First-principles data

Compound, Case, Method, Remark, E_seg relative to a substitutional site in bulk Ru (negative if bound) [eV]
hcp-Ru STGB (101̄3)[12̄10] with Co solute, "X_Ru substitutional at the GB, distance to GB plane 2.6 Å, one X atom per 0.67 nm²", r²SCAN, this method missed its lab check, -0.03